Calculated properties

Formula, Symmetry, System, Theory, Result
Ge2 Nb1, "I4/mmm, no. 139", -, rev-vdW-DF2, volume per atom 16 Å³ per atom
Ni1 O3 Si1, "R-3, no. 148", [0001] axis strained uniaxially by -2.25%, WC, net spin moment 0.4 μB/atom